Calculated properties

According to HSE06+D3(BJ), MnBr2 (space group C2/m) (remark: doubtful) has a m$_e$* of 1.31 m0. At the LMBJ level, carbon dioxide-III (space group Cmce) shows a m$_e$* of 2.60 m0. At the r2SCAN-L level, PbHgSe$_2$ (space group P3m1) shows a m$_e$* of 0.17 m0. According to AM05, SrMg$_2$Sb$_2$O$_8$ (space group R-3) has a m$_e$* of 0.36 m0. According to DFT (PBEsol), Ag2GeS3 (space group Cc) (-3% biaxial strain in the (001) plane) (remark: doubtful: the gap is so narrow that the bands may be inverted) has a m$_e$* of 0.08 m0. According to DFT (r2SCAN), ordered YAgHf$_{0.5}$Zr$_{0.5}$S$_4$ (space group C2/m) has a m$_e$* of 0.38 m0. According to DFT (r2SCAN), B2 magnesium oxide (under 16 GPa) has a m$_e$* of 0.34 m0. At the r2SCAN+D3(BJ) level, C6H12S2 (space group P-1) (remark: doubtful) shows a m$_e$* of 3.51 m0. At the DFT-LDA level, silicon tetrachloride (space group I-43m) (under 2 GPa) shows a m$_e$* of 0.76 m0. At the hybrid DFT (HSE06) level, Li2HgGeS3Se (space group Cm) shows a m$_e$* of 0.22 m0. At the DFT-LDA level, ordered In$_{0.8}$Ga$_{0.2}$P (space group I-4) shows a m$_e$* of 0.05 m0. At the DFT (r2SCAN) level, Mg4ZnCdO6 (space group C2) (-1% uniaxial strain along [010]) shows a m$_e$* of 0.31 m0. According to rev-vdW-DF2, boron nitride (space group P-6m2) (under uniaxial strain of +2% in the [1-100] direction) (remark: doubtful) has a m$_e$* of 0.77 m0. At the hybrid DFT (HSE06) level, ScAgSe$_2$ (space group P-3m1) ((10-10)-plane biaxial strain: +1.5%) shows a m$_e$* of 0.56 m0. At the DFT-LDA level, SrPb$_2$Te$_3$ (space group P-3m1) shows a m$_e$* of 0.16 m0. At the DFT-LDA level, BeZn$_3$Se$_4$ (space group P-43m) (under uniaxial strain of +1.5% in the [001] direction) shows a m$_e$* of 0.12 m0. According to vdW-DF-C09, cubic barium zirconate (space group Pm-3m) ((110)-plane biaxial strain: -2%) has a m$_e$* of 0.46 m0. According to r2SCAN+D4, BaBi2O4 (space group R-3m) has a m$_e$* of 1.86 m0. At the LAK level, 3R-silver gallium oxide shows a m$_e$* of 0.34 m0. At the rMS-RPBEl level, C$_4$H$_7$N$_3$S$_2$ (space group P2$_1$/c) (remark: doubtful: the cells may differ in a second way, such as a distortion that only some of them made, so their differences needn't come from the stated change) shows a m$_e$* of 0.92 m0. At the DFT (r2SCAN) level, magnesium gallate (space group Pnma) (+3.38% shear, axes [100] and [010]) shows a m$_e$* of 0.28 m0. At the DFT (r2SCAN) level, La$_2$Pd$_2$O$_7$ (space group Fd-3m) shows a m$_e$* of 1.02 m0. Experimentally, CaO (phase not stated) has an electron mass of 0.68 m_e (700 to 800 K, polaron, Hall mobility). According to HISS+SOC, B2 calcium oxide has a m$_e$* of 0.59 m0. At the DFT (PBEsol) level, ordered Sr$_2$Zn$_{0.5}$Cd$_{0.5}$Si$_2$OS$_6$ (space group P-4) (under uniaxial strain of +2% in the [100] direction) shows a m$_e$* of 0.34 m0.